First-principles data

RPBE predicts that Mo self-diffusion along the Σ17 (530)[001] symmetric tilt grain boundary in bcc Mo (remark: the same calculation in r2SCAN missed its lab check) has a molybdenum vacancy formation energy of 1.29 eV and an energy required to form a Mo self-interstitial of 1.41 eV.

PBEsol + Landauer transport gives Co at the Σ9 (111)/(-1-15)[1-10] asymmetric tilt grain boundary in fcc Cu (substituting for Cu, 1.0 solute atoms per nm²) (remark: the same calculation in r2SCAN missed its lab check on pure metals' clean boundaries; a lower structure may exist; the solute hardly binds there; the solute's site lies off the boundary plane; what a magnetic solute adds depends strongly on the functional; may not be converged) an AR_↑ of 0.315 fΩ m² and a spin-down resistance-area product of 0.678 fΩ m².

one-shot HSE06 on r²SCAN+rVV10 orbitals and geometries gives the 3-cation-layer unsupported (011) slab of polar Pmn2_1 HfO₂ (indexed on a 3.4 × 5.1 × 3.8 Å cell, bare, faces named by its polarization as cut) (remark: not checked against measurements; the film left that phase as it relaxed, and what it became depends on the search; the k-mesh can miss a band edge) an ionization potential of the positively poled surface of 7.58 eV, an ionization energy of the negative polar surface of 7.58 eV, an electron affinity (EA) on the face with positive polarisation charge of 1.86 eV, an electron affinity (negative polarization face) of 1.86 eV and a computed band gap (counting any surface states) of 5.72 eV.

r2SCAN predicts that diffusion of the Ni self-interstitial along the Σ5 (210)[001] symmetric tilt grain boundary in fluorite NiSi2 (remark: not checked against measurements) has a point-defect segregation energy from bulk NiSi₂ (negative if exothermic) of -2.50 eV.

r²SCAN+rVV10 predicts that Mg-doped rutile TiO₂ (1 Mg on Ti sites and 1 on interstitial sites per 16 f.u.) (lowest arrangement found, stress-free, space group Cm) (remark: not checked against measurements; the rutile cell can't hold a distortion that may lower it) has an average Ti bond length of 1.934 Å, a shortest Ti bond length of 1.752 Å, a Ti-site ECoN of 5.4, a maximum titanium offset with respect to its site in the ideal structure of 0.40 Å, an average Mg bond length of 2.018 Å and a shortest Mg bond length of 1.914 Å.

transition-state theory on r²SCAN+rVV10 gives the reaction SiH2I2 → SiH2I* + I* at a full inhibitor layer of butanethiol (bound by BuSH → C4H9* + S* + ½ H2; 2.7 per nm²) on bare W(110) (1.48 nm² cell, gas at 10 Pa) (remark: not checked against measurements; from a constrained structure, not a true saddle; the inhibitors move aside, over an unknown barrier; the top may be a constrained point on the way into the layer; with estimated vibrations) an Arrhenius parameter E_a for the rate constant from the adsorbed state at 400 °C of 1.00 eV, a log10 A (s⁻¹), reaction from the adsorbed state, 400 °C of 12.2, a log10(k/s⁻¹) from the adsorbed state at 400 °C of 4.6 and a log10 of the reactive sticking coefficient at 400 °C of -8.9.

PBE0-D3(BJ)//ωB97X-D3(BJ) gives the gas-phase ion-pair formation e⁻ + TaO2Cl → TaO2⁺ + Cl⁻ + e⁻ (remark: not checked against measurements) a thermochemical threshold at 0 K of 9.71 eV.

LAK on r²SCAN geometries gives an In atom (neighbours O at 2.09, 2.09, 2.15, 2.17 and 2.23 Å; nearest metal Ga at 3.20 Å; 2.42 Å from the defect) at interstitial H (charge +1; as a hydroxyl; nearest metals In at 2.4 Å, In at 2.6 Å, Ga at 2.9 Å, In at 3.0 Å and Ga at 3.1 Å) in amorphous InGaZnO4 (remark: such values missed their lab check, which had only other elements; a learned potential made the glass; the sign means little, as η is near 1) a C_Q(¹¹⁵In) of -230 MHz and a η_Q of 0.93.